We ran PBEsol on r2SCAN geometries on Cr on Ta's site in Ta2N (P-31m) and found that its local magnetic moment on Cr is 1.43 Bohr magnetons.

We ran r²SCAN on Cr diffusion via vacancies in CTa2 (P-3m1) (on the Ta sublattice, in a pair with one Ta vacancy) and found that its local magnetic moment on Cr in the most stable configuration is 2.56 Bohr magnetons, its ΔV_rel (ground state) is -5.1 Å3 and its nearest chromium-carbon separation in the lowest-energy state is 2.11 Å.